{"formula": "A15 Ta3Sb", "case": "r2SCAN structure", "xc": "LAK + Boltzmann transport with a constant mean free path", "remark": "not checked against measurements", "transverse ordinary magnetoresistance Δρ/ρ_0 (three-axis mean, B × mean free path = 100 T·nm) [%]": 4.7, "transverse ordinary magnetoresistance Δρ/ρ_0 (three-axis mean, B × mean free path = 1000 T·nm) [%]": 110, "ordinary (orbital) longitudinal magnetoresistance averaged over three axes at a field–mean-free-path product of 100 T nm [%]": 1.4, "ordinary (orbital) longitudinal magnetoresistance averaged over three axes at a field–mean-free-path product of 1000 T nm [%]": 16}
{"formula": "reaction Mo(N(CH3)2)4* + O* → Mo(CH3NCH2)(N(CH3)2)3* + OH* on Mo(110) precovered with 4.6 O per nm²", "case": "1.75 nm² cell", "xc": "harmonic transition-state theory on optB88-vdW//rev-vdW-DF2", "remark": "the same calculation in rev-vdW-DF2 missed its lab check on clean surfaces' barriers; may be too fast, as any rise to the separated fragments isn't counted", "common logarithm of the rate constant of the forward reaction in s⁻¹ per site, at 200 °C and unit coverages": -0.3, "common logarithm of the rate constant of the forward reaction in s⁻¹ per site, at 300 °C and unit coverages": 1.9, "common logarithm of the rate constant of the forward reaction in s⁻¹ per site, at 400 °C and unit coverages": 3.5}
{"formula": "LaRhIn2", "sg": "Cmcm", "case": "r2SCAN structure, axes a < c < b", "xc": "PBEsol + Boltzmann transport with a constant mean free path", "remark": "not checked against measurements", "transverse ordinary magnetoresistance Δρ/ρ_0 (three-axis mean, B × mean free path = 100 T·nm) [%]": 1.9, "transverse ordinary magnetoresistance Δρ/ρ_0 (three-axis mean, B × mean free path = 1000 T·nm) [%]": 44, "ordinary (orbital) longitudinal magnetoresistance averaged over three axes at a field–mean-free-path product of 100 T nm [%]": 0.80, "ordinary (orbital) longitudinal magnetoresistance averaged over three axes at a field–mean-free-path product of 1000 T nm [%]": 19}
{"formula": "AlCl3/InAs(110), clean surface", "case": "coverage 0.64 per nm², intact", "xc": "r2SCAN+rVV10", "remark": "this method missed its lab check; counts from the monomer, though the vapour can be largely dimers", "adsorption energy (negative if bound) [eV]": -2.13}
{"formula": "Ru(0001) (clean surface)", "case": "reaction Ru(EtCp)2 → C14H17Ru* + H* (by C-H scission; Ru(EtCp)2 = bis(ethylcyclopentadienyl)ruthenium) at a full inhibitor layer of hexafluoroacetylacetone (enol) (bound by Hhfac → C5HO2F6* + ½ H2; 2.5 per nm²), less one molecule per cell,, 1.57 nm² cell, gas at 10 Pa", "xc": "transition-state theory on optB88-vdW//r2SCAN+rVV10", "remark": "not checked against measurements; assumes that the H is carried off; with estimated vibrations", "log10 of the net rate per site in s⁻¹ at 150 °C, for this reaction in the absence of competing ones": 4.2, "log10 of the net rate per site in s⁻¹ at 250 °C, for this reaction in the absence of competing ones": 4.1, "log10 of the net rate per site in s⁻¹ at 350 °C, for this reaction in the absence of competing ones": 4.1}
{"formula": "CCCHO* + O* → CCCO* + OH* step on the (211) surface of Rh", "xc": "optB88-vdW//rev-vdW-DF2", "remark": "the same calculation in rev-vdW-DF2 missed its lab check", "barrier height from the separately adsorbed reactants [eV]": 1.23}
{"formula": "gaseous PtOF⁺", "case": "cation of: fluorooxoplatinum", "xc": "ωB97M-V//ωB97X-D3(BJ)", "GS spin multiplicity": 3}
{"formula": "a-In-Zn-O (cation ratio In:Zn = 1:1)", "case": "O atom (bonded to 3 In and 1 Zn at 2.12 to 2.35 Å), defect-free, quenched sample 3", "xc": "HSE06 on r2SCAN geometries", "remark": "such values missed their lab check; a learned potential made the glass", "¹⁷O C_Q [MHz]": 3.86}